Relaxed structures from a DFT study of EtSH adsorbed on hydroxylated α-Al2O3(1-102), with 4.1 terminal OH and 4.1 bridging OH per nm²

They can include metastable forms and reference structures, such as a clean host or a free molecule. Learned potentials proposed many of the starting structures, and made any amorphous part.

A slab (Al60C2H26O100S), relaxed in r2SCAN+rVV10 with the first 65 atoms held:
189
Lattice="10.7983 0 0 0.6738 11.2722 0 0 0 34" pbc="T T F"
H 9.309 0.597 5
H 5.128 2.852 5.002
H 0.938 5.106 5
H 7.551 7.364 5.001
H 3.372 9.616 5.002
O 9.184 0.006 5.743
O 5 2.26 5.744
O 0.815 4.515 5.743
O 7.428 6.771 5.744
O 3.245 9.024 5.744
H 6.199 1.309 6.363
H 2.016 3.564 6.362
H 8.631 5.818 6.363
H 4.444 8.073 6.362
H 11.059 10.328 6.363
O 6.59 0.655 7.027
O 2.405 2.909 7.026
O 9.019 5.164 7.027
O 4.834 7.418 7.027
O 0.65 9.673 7.026
O 1.938 0.255 7.116
O 8.552 2.51 7.116
O 4.368 4.764 7.116
O 10.981 7.018 7.116
O 6.796 9.273 7.116
Al 8.48 0.653 7.254
Al 4.296 2.907 7.255
Al 10.91 5.162 7.255
Al 6.725 7.416 7.255
Al 2.541 9.671 7.255
Al 1.013 1.689 7.575
Al 7.627 3.944 7.575
Al 3.443 6.198 7.575
Al 10.056 8.452 7.575
Al 5.872 10.707 7.576
O 10.252 0.896 8.113
O 4.387 1.123 8.067
O 6.068 3.151 8.114
O 0.202 3.378 8.067
O 1.883 5.405 8.114
O 6.816 5.633 8.067
O 8.497 7.659 8.114
O 2.631 7.887 8.067
O 4.312 9.914 8.114
O 9.245 10.141 8.067
Al 2.867 0.288 8.807
Al 9.481 2.543 8.807
Al 5.297 4.797 8.807
Al 1.112 7.052 8.807
Al 7.726 9.306 8.807
Al 6.195 1.466 8.877
Al 2.01 3.721 8.877
Al 8.624 5.976 8.878
Al 4.439 8.23 8.877
Al 11.053 10.484 8.877
O 7.992 1.322 9.22
O 1.819 1.793 9.235
O 3.807 3.576 9.22
O 8.433 4.047 9.235
O 10.421 5.831 9.22
O 4.249 6.301 9.235
O 6.236 8.085 9.22
O 10.862 8.556 9.235
O 2.051 10.34 9.22
O 6.678 10.811 9.236
O 10.096 2.153 10.535
O 5.913 4.409 10.535
O 1.724 6.665 10.536
O 8.337 8.918 10.541
O 4.159 11.171 10.537
O 5.494 1.719 10.558
O 1.308 3.978 10.555
O 7.921 6.233 10.56
O 3.737 8.486 10.557
O 10.348 10.736 10.558
Al 8.586 0.92 10.901
Al 1.106 2.057 10.929
Al 4.405 3.177 10.899
Al 7.721 4.313 10.929
Al 11.015 5.435 10.9
Al 3.533 6.571 10.928
Al 6.836 7.696 10.905
Al 10.142 8.826 10.931
Al 2.646 9.943 10.901
Al 5.969 11.075 10.933
O 7.098 0.09 11.636
O 1.231 0.346 11.61
O 2.915 2.347 11.626
O 7.844 2.6 11.607
O 9.526 4.604 11.631
O 3.661 4.859 11.606
O 5.342 6.861 11.629
O 10.272 7.113 11.613
O 1.154 9.114 11.632
O 6.093 9.367 11.624
Al 3.048 0.635 12.306
Al 6.354 1.768 12.343
Al 9.652 2.886 12.304
Al 2.171 4.027 12.33
Al 5.468 5.147 12.302
Al 8.781 6.284 12.341
Al 1.277 7.405 12.31
Al 4.6 8.535 12.341
Al 7.896 9.658 12.344
Al 11.213 10.786 12.345
O 4.855 0.535 12.71
O 9.448 0.969 12.679
O 0.664 2.798 12.694
O 5.266 3.228 12.677
O 7.276 5.053 12.703
O 1.081 5.486 12.679
O 3.087 7.306 12.701
O 7.698 7.74 12.697
O 9.704 9.561 12.717
O 3.508 9.991 12.681
O 2.328 0.905 13.994
O 6.955 1.375 14.022
O 8.935 3.155 13.988
O 2.766 3.634 14.011
O 4.751 5.413 13.993
O 9.383 5.887 14.027
O 0.559 7.673 14.008
O 5.191 8.141 14.023
O 1.008 10.396 14.029
O 7.216 9.911 14.06
Al 5.49 0.129 14.448
Al 8.745 1.214 14.361
Al 1.282 2.408 14.42
Al 4.56 3.482 14.353
Al 7.881 4.64 14.423
Al 0.391 5.737 14.357
Al 3.699 6.906 14.422
Al 7.003 8.025 14.383
Al 2.803 10.255 14.355
Al 10.294 9.179 14.457
O 10.562 1.578 15.136
O 4.69 1.809 15.122
O 0.509 4.055 15.118
O 7.118 6.311 15.134
O 2.925 8.565 15.119
O 6.366 3.828 15.158
O 2.183 6.082 15.167
O 8.801 8.308 15.226
O 4.616 10.588 15.17
O 9.554 10.821 15.162
Al 3.14 1.011 15.648
Al 9.752 3.247 15.64
Al 5.555 5.515 15.65
Al 1.367 7.776 15.659
Al 8.909 6.514 15.919
Al 4.666 8.804 15.949
Al 8.026 10.029 15.88
Al 6.461 2.052 15.975
Al 2.278 4.294 15.977
Al 11.335 11.084 15.978
O 6.352 0.21 16.129
O 2.207 2.44 16.112
O 8.82 4.671 16.103
O 4.619 6.942 16.118
O 11.251 9.213 16.144
O 8.359 2.037 16.198
O 4.165 4.299 16.202
O 10.788 6.544 16.213
O 6.54 8.775 16.207
O 2.426 11.06 16.197
H 6.806 8.088 16.848
H 8.795 1.409 16.865
H 4.563 3.652 16.868
H 0.383 5.885 16.871
H 2.804 10.41 16.865
O 10.081 0.582 17.482
O 5.785 2.744 17.485
O 1.578 4.934 17.495
O 4.012 9.425 17.503
O 8.249 6.953 17.557
H 8.711 8.287 18.062
H 9.862 0.018 18.226
H 1.424 4.313 18.209
H 8.22 6.214 18.171
H 3.771 8.771 18.162
S 8.705 9.711 18.24
H 5.695 2.196 18.264
H 5.539 0.144 18.358
H 6.449 9.02 18.763
C 7.156 9.708 19.227
C 6.542 11.087 19.343
H 6.584 0.534 19.751
H 5.675 11.047 20.006
H 7.437 9.31 20.203
